The (100) surface of GaCu$_2$CaGe (space group No. 44) (12.0 Å thick film) was studied in PBEsol, where its DOS near E$_F$ (about ±0.2 eV) equals 0.397 states/eV per atom. Within r2SCAN+D3(BJ)-ATM, ZnRh$_2$Nb (space group No. 139) is found to have a DOS near E$_F$ (about ±0.2 eV) of 0.347 states/eV per atom and a mean magnitude of the group velocity on the Fermi surface of 5.958 10⁵ m/s. Within r²SCAN, a (100)-oriented slab of AlMn$_2$Si (thickness: approx. 8 Å, indexing: ordered cell, substitution: Ga for outermost Al) is found to have a DOS near E$_F$ (about ±0.2 eV) of 0.337 states/eV per atom, a spin polarisation near the Fermi level of -52.58 % and a largest single-site spin moment (m$_{max}$) of 3.532 μB. The (100) surface of Cu2Zn3 (space group Fdd2) (8.7 Å film) was studied in r²SCAN, where its DOS near E$_F$ (about ±0.2 eV) equals 0.300 states/eV per atom. Within SOGGA, AlCu$_7$ (space group No. 166) is found to have a DOS near E$_F$ (about ±0.2 eV) of 0.310 states/eV per atom. Within LDA, the (11-20) surface of La$_2$Cu$_2$GeSn (space group No. 187) (8.8 Å thick film) (remark: doubtful) is found to have a DOS near E$_F$ (about ±0.2 eV) of 0.490 states/eV per atom. Within r2SCAN+SOC, the (010) surface of NiSr$_2$Ge$_2$ (space group No. 12) (6.4 Å thick film) is found to have a DOS near E$_F$ (about ±0.2 eV) of 0.711 states/eV per atom. Within LDA, the (001) surface of NiCu2Sn4 (space group C2/m) (5.1 Å film) (remark: doubtful) is found to have a DOS near E$_F$ (about ±0.2 eV) of 0.362 states/eV per atom. Within HSE06, the (110) surface of Ni3Cu (space group P4/mmm) (8.7 Å film) (remark: doubtful: the run may have ended in a false, metastable or unconverged electronic or spin state) is found to have a DOS near E$_F$ (about ±0.2 eV) of 0.206 states/eV per atom, a spin polarisation near the Fermi level of 8.29 % and a largest single-site spin moment (m$_{max}$) of 0.981 μB. Within LDA, the (11-20) surface of Ga$_3$AuSc$_2$ (space group No. 156) (10.8 Å thick film) is found to have a DOS near E$_F$ (about ±0.2 eV) of 0.611 states/eV per atom. Within PBEsol, the (010) surface of MoRuGe4 (space group P21/m) (7.0 Å film) is found to have a DOS near E$_F$ (about ±0.2 eV) of 0.411 states/eV per atom. Within r²SCAN, the (001) surface of AgCaSr (space group No. 12) (14.5 Å thick film) is found to have a DOS near E$_F$ (about ±0.2 eV) of 0.808 states/eV per atom. Within r²SCAN, PtRb$_4$As$_2$ (space group No. 166) is found to have a DOS near E$_F$ (about ±0.2 eV) of 0.978 states/eV per atom. The (110) surface of Rh3PtAl4 (space group P4/mmm) (10.4 Å film) was studied in optB88-vdW, where its DOS near E$_F$ (about ±0.2 eV) equals 0.393 states/eV per atom. Within PBEsol, Pd7CuAs2 (space group I4/mmm) is found to have a DOS near E$_F$ (about ±0.2 eV) of 0.462 states/eV per atom, a Hill shear modulus of 49.94 GPa, a Hill-averaged Young's modulus of 136.6 GPa, an elastic tensor component C$_{11}$ of 225.1 GPa, an elastic tensor component C$_{12}$ of 139.7 GPa and an elastic tensor component C$_{13}$ of 152.3 GPa. The (001) surface of Al$_{12}$Ni (space group No. 204) (3.7 Å thick film) was studied in PBEsol, where its DOS near E$_F$ (about ±0.2 eV) equals 0.406 states/eV per atom. Within HSE06, the (100) surface of Al$_3$Ir (space group No. 136) (13.1 Å thick film) is found to have a DOS near E$_F$ (about ±0.2 eV) of 0.240 states/eV per atom. The (110) surface of InLaMgSr (space group No. 216) (5.6 Å thick film) was studied in r²SCAN, where its DOS near E$_F$ (about ±0.2 eV) equals 0.920 states/eV per atom. The (101) surface of PdTa$_5$ (space group No. 123) (12.4 Å thick film) was studied in r²SCAN, where its DOS near E$_F$ (about ±0.2 eV) equals 0.851 states/eV per atom. The (11-20) surface of AlNb$_4$C$_2$As (space group No. 187) (8.0 Å thick film) was studied in HSE06, where its DOS near E$_F$ (about ±0.2 eV) equals 0.478 states/eV per atom. The (100) surface of Ca$_5$Sr$_4$Ba$_4$ (space group No. 87) (22.2 Å thick film) was studied in vdW-DF2, where its DOS near E$_F$ (about ±0.2 eV) equals 1.548 states/eV per atom. The (100) surface of NiPdPtCo (space group No. 119) (5.6 Å thick film) was studied in PBEsol, where its DOS near E$_F$ (about ±0.2 eV) equals 1.438 states/eV per atom and its largest single-site spin moment (m$_{max}$) equals 2.125 μB. Within rVV10, RhFeSe$_2$ (space group No. 115) is found to have a DOS near E$_F$ (about ±0.2 eV) of 0.505 states/eV per atom and a mean magnitude of the group velocity on the Fermi surface of 3.616 10⁵ m/s. The (110) surface of CuPd$_4$ (space group No. 139) (5.8 Å thick film) was studied in r2SCAN+D3(BJ) (remark: doubtful), where its DOS near E$_F$ (about ±0.2 eV) equals 1.599 states/eV per atom. Within HISS, the (100) surface of Ba2Mg6In (space group C2/m) (10.6 Å film) (remark: doubtful) is found to have a DOS near E$_F$ (about ±0.2 eV) of 0.616 states/eV per atom. HoAgTe2 (space group P-421m) was studied in r²SCAN, where its DOS near E$_F$ (about ±0.2 eV) equals 0.710 states/eV per atom, its spin polarisation near the Fermi level equals -72.06 % and its largest single-site spin moment (m$_{max}$) equals 3.781 μB. Within HISS, the (101) surface of PtTe (space group No. 131) (6.8 Å thick film) is found to have a DOS near E$_F$ (about ±0.2 eV) of 0.488 states/eV per atom. Al$_5$Rh$_2$Hf (space group No. 139) was studied in r2SCAN+SOC, where its DOS near E$_F$ (about ±0.2 eV) equals 0.426 states/eV per atom. Within PBEsol+D4, a (001) film of LaAuIn (about 12 Å thick (on the ordered crystal's own axes)) is found to have a DOS near E$_F$ (about ±0.2 eV) of 0.752 states/eV per atom. Within HSE06, the (11-20) surface of GaCuAu$_2$Sc$_4$ (space group No. 166) (11.7 Å thick film) is found to have a DOS near E$_F$ (about ±0.2 eV) of 0.579 states/eV per atom. GaIn$_4$Te$_3$Se$_2$ (space group No. 166) was studied in PBEsol (remark: doubtful), where its DOS near E$_F$ (about ±0.2 eV) equals 0.460 states/eV per atom. The (001) surface of AlFe$_2$ (space group No. 141) (5.6 Å thick film) was studied in HSE06, where its DOS near E$_F$ (about ±0.2 eV) equals 0.395 states/eV per atom, its spin polarisation near the Fermi level equals -10.72 % and its largest single-site spin moment (m$_{max}$) equals 2.971 μB.